DFT results

| Crystal | Symmetry | System | Theory | E_form [eV per atom] |
|---|---|---|---|---|
| ordered NiPdSi0.5Ge1.5 | Pm, #6 | 2 + 2 superlattice | PET-OMat-S (machine-learned potential) | -0.38 |
| MnFeCo2Pt2Ni2 | Pmmm | 2 + 2 superlattice | BLYP | -0.16 |